First-principles data

* vanadium selenide VSe2 (P-3m1): MS1 (remark: not the ground state; doubtful) computed band gap 0.00 eV
* PbAt2, ultrathin sheet, bilayer, 180° twist, At on top of Pb: TASK computed band gap 3.15 eV